| Crystal | Symmetry | System | Functional | Remark | Result |
|---|---|---|---|---|---|
| Co2NiCu3Al6 | Cm | Pd substituting for Cu (site 2 of 3), 1 in 9 | HSE06 hybrid DFT | doubtful | substitution energy -1.62 eV |
| Y2ZnIn | - | (110) film, about 8 Å thick, with Ga for the outermost In | HSE06 hybrid DFT | - | density of states within about 0.2 eV of the Fermi level 0.565 states/eV per atom |
| BaAs2O6 | C2/c | Sn substituting for As (6-fold site), 1 in 8 | r2SCAN meta-GGA | - | substitution energy 0.84 eV |
| (1 1 0) In2ZnLa3 surface | No. 123 | 5.3 Å film | DFT (PBEsol) | - | surface energy 0.86 J/m2 |